{"formula": "step in which adsorbed CH3C(O)CHC(CH2)O and adsorbed O react to give adsorbed CH2C(O)CHC(CH2)O and adsorbed OH on Rh(100)", "xc": "rev-vdW-DF2", "remark": "this method missed its lab check; a lower path, on which other bonds change too, may exist", "activation barrier with respect to the separately adsorbed reactants [eV]": 0.89}